First-principles data

Task: estimate the HSE result for interstitial Ag in amorphous Zr2Al2O7 (mean over sites) (remark: this method failed its lab check; a learned potential made the glass; only 2 of 6 sites gave a value).
Answer: effective Hubbard U in charge state +2 0.15 eV

Task: estimate the HSE result for Ag(i) in a-Sr0.2Ti0.2O0.6 (average over sites) (remark: this method failed its lab check; a learned potential made the glass; only 3 of 6 sites gave a value).
Answer: effective Hubbard U in charge state +2 0.26 eV